Formula; Space group; System; Theory; Theoretical largest Eg near the Fermi energy [eV]; Theoretical energy of the lowest unoccupied state relative to the highest occupied state [eV]
tetragonal ZrHfGe2O8; I-4; neutral Ge vacancy (site 2 of 2), 24-site supercell; DFT-PBE; 3.065; 0.492